## ordered Sn₀.₃Ge₀.₁Si₀.₆ (space group Cm)
PBE0 results
computed widest gap near the Fermi level: 1.080 eV
computed gap between filled and empty levels: 1.080 eV

## CsAgC₂ (space group P4₂/mmc)
TASK results
computed widest gap near the Fermi level: 3.558 eV
computed gap between filled and empty levels: 3.558 eV

## Mo₃S₃SeTe₂ (space group Cm), Te(S)[0] (site 2 of 2), 36 atoms per supercell
GW (G0W0 from r²SCAN) results
computed widest gap near the Fermi level: 0.962 eV
computed gap between filled and empty levels: 0.962 eV

## rhombohedral Al4C3 (space group R-3m), V substituting for Al (4-fold site), 1 in 36
DD-RSH-CAM results
computed widest gap near the Fermi level: 2.045 eV
computed gap between filled and empty levels: 2.045 eV
net spin moment of the cell: 2 μB
largest spin moment on one atom: 1.579 μB
experiment: undoped Al4C3 (R-3m): band gap = 2.0 eV (approximate value)

## Ba5P4 (space group Cmce), Ge substituting for P (next to 1 P), 1 in 16
HSE06 results
remark: doubtful
computed widest gap near the Fermi level: 0.654 eV

## HfGe₃O₈ (space group P2/m)
SOGGA11 results
computed widest gap near the Fermi level: 2.100 eV
computed gap between filled and empty levels: 2.100 eV

## germanium disulfide (space group Fdd2), Zn(Ge) (site 1 of 2), 1/12 substitution
r2SCAN results
computed widest gap near the Fermi level: 2.097 eV
computed gap between filled and empty levels: 2.097 eV
experiment: undoped GeS2 (amorphous): optical gap = 3.07 eV (298 K, Tauc gap)

## antifluorite lithium oxide, Mn(Li), 1/32 substitution
DD-RSH-CAM results
computed widest gap near the Fermi level: 6.442 eV
computed gap between filled and empty levels: 1.826 eV
largest spin moment on one atom: 4.436 μB
experiment: undoped Li2O (Fm-3m): band gap = 8.0 eV (single crystal)